the gas-phase ion-pair formation e⁻ + Ti(OMe)4(NHMe2) → Ti(OMe)4⁻ + HNMe2⁺ + e⁻ was studied in ωB97M-V//ωB97X-D3(BJ) (remark: not checked against measurements), where its thermochemical onset at 0 K equals 8.31 eV.
the gas-phase dissociative electron attachment e⁻ + MnCp(C2H4)(CO)2 → Mn(C2H4)(CO)2 + Cp⁻ was studied in ωB97M-V//ωB97X-D3(BJ) (remark: not checked against measurements; the double hybrid and the other functionals disagree), where its thermochemical onset at 0 K equals 1.89 eV.
Within CCSD(T)//ωB97X-D3(BJ), the gas-phase ion-pair formation e⁻ + GaMe2(NMe2) → GaMe2⁻ + NMe2⁺ (rearranged) + e⁻ (remark: not checked against measurements) is found to have a thermochemical onset at 0 K of 8.26 eV.
Within r2SCAN-D4//ωB97X-D3(BJ), the gas-phase dissociative ionization e⁻ + Zr(vinyl)(NMe2)3 → Zr(NMe2)3 + C2H3⁺ + 2 e⁻ (remark: not checked against measurements) is found to have a thermochemical onset at 0 K of 12.06 eV.
the gas-phase dissociative electron attachment e⁻ + ZrCl3(hmds) → ZrCl3⁻ + hmds (hmds: bis(trimethylsilyl)amido) was studied in ωB97M-V//ωB97X-D3(BJ) (remark: not checked against measurements; a ground state's spin is unsure), where its thermochemical onset at 0 K equals 3.21 eV.
the gas-phase dissociative electron attachment e⁻ + BMe2(tBu) → BMe2 + tBu⁻ was studied in CCSD(T)//ωB97X-D3(BJ) (remark: not checked against measurements), where its thermochemical onset at 0 K equals 4.05 eV.
the gas-phase ion-pair formation e⁻ + LaH(tBu)2 → La(tBu)2⁺ + H⁻ + e⁻ was studied in r2SCAN-D4//ωB97X-D3(BJ) (remark: not checked against measurements), where its thermochemical onset at 0 K equals 6.67 eV.
the gas-phase electron-impact dissociative ionization TaClBr4 + e⁻ → Br⁺ + TaClBr3 + 2e⁻ was studied in CCSD(T)//ωB97X-D3(BJ) (remark: not checked against measurements), where its thermochemical onset at 0 K equals 14.50 eV.
Within ωB97M-V//ωB97X-D3(BJ), the gas-phase dissociative electron attachment e⁻ + SnCl3(hfac) → SnCl3⁻ + hfac (hfac: hexafluoroacetylacetonato) (remark: not checked against measurements) is found to have a thermochemical onset at 0 K of -1.06 eV.
the gas-phase dissociative electron attachment e⁻ + Cu(nacnac)(C2H4) → Cu(C2H4) + nacnac⁻ (nacnac: N,N'-dimethyl-2,4-pentanediiminato) was studied in B2GP-PLYP-D3(BJ)//ωB97X-D3(BJ) (remark: not checked against measurements), where its thermochemical onset at 0 K equals 3.26 eV.
Within B2GP-PLYP-D3(BJ)//ωB97X-D3(BJ), the gas-phase dissociative ionization e⁻ + HfH(NMe2)3 → HfH(NMe2)2 + NMe2⁺ (rearranged) + 2 e⁻ (remark: not checked against measurements) is found to have a thermochemical onset at 0 K of 10.12 eV.
Within r2SCAN-D4//ωB97X-D3(BJ), the gas-phase ion-pair formation e⁻ + Co(CO)(NO)(NMe3) → Co(NO)(NMe3)⁻ (as loosely held pieces) + CO⁺ + e⁻ (remark: not checked against measurements) is found to have a thermochemical onset at 0 K of 16.19 eV.